Calculated properties

Within r²SCAN+rVV10, La5In2Te2 (Cmce) is found to have an atomic volume of 33 Å³/atom.
Within r²SCAN, Sc2Zr4Ga3C3 (C2/c) is found to have an electronic density of states at the Fermi level N(EF) of 0.33 per eV per atom.
Within r²SCAN, ScMg2Au (F-43m) is found to have a PDOS(EF) of scandium 3d orbitals per eV per atom of Sc of 1.08 and a PDOS(EF) of gold 5d orbitals per eV per atom of Au of 0.051.
Within r²SCAN, Ni6IrPd (P4/mmm) is found to have an electronic density of states at the Fermi level N(EF) of 1.13 per eV per atom.
Within r²SCAN, V8Ga (Fmmm) is found to have an unscreened Drude plasma frequency ħω_p of 2.59 eV, an energy of the lowest plasmon mode of 19.63 eV, an absorptance averaged over the solar spectrum in the opaque limit of 39 %, a visible light transmittance of a 10 nm film of 19 % and an interband ε2 averaged over 800–2500 nm of 56.
Rb2Cu3NpF12 (C2) was studied in r²SCAN+U+rVV10, where its dNN(Cu–F) equals 1.88 angstrom, its dNN(Np–F) equals 2.20 angstrom and its dNN(Rb–F) equals 2.90 angstrom.
K3NaH4 (Cmmm) was studied in r²SCAN, where its electron DOS mass mde equals 0.66 mₑ, its effective DOS Nc (T = 300 K) equals 1.3e+19 cm⁻³, its energy separation to the next conduction band equals 0.61 eV, its effective mass of holes equals 3.1 mₑ, its hole DOS mass mdh equals 5.0 mₑ and its valence band effective density of states Nv at 300 K equals 2.8e+20 cm⁻³.
Ni3Si (Pmmn) was studied in r²SCAN, where its 400–700 nm absorption cross section per volume of a sphere in water in the small-particle limit equals 21 μm²/μm³ and its 700–1350 nm absorption cross section per volume of a sphere in water in the small-particle limit equals 4.9 μm²/μm³.
Within r²SCAN, Ir3Ge2P2 (P21/c) is found to have an interband ε2 averaged over 800–2500 nm of 23.
Within r²SCAN, NiRhPd (I4mm) is found to have an electronic density of states at the Fermi level N(EF) of 0.90 per eV per atom.
Y3MgZn2 (P4/mmm) was studied in r²SCAN, where its dNN(Y–Zn) equals 3.05 angstrom and its dNN(Y–Mg) equals 3.33 angstrom.
Na2Cr2SnS6 (C2/m) was studied in r²SCAN, where its Néel temperature equals 52 K, its magnetic ordering temperature in the mean-field approximation equals 122 K, its Curie-Weiss temperature θCW equals 54 K, its spin wave (SW) bandwidth WSW equals 43 meV, its largest spin-wave velocity equals 6.1 km s⁻¹ and its minimum magnon velocity v_min equals 0.61 km s⁻¹.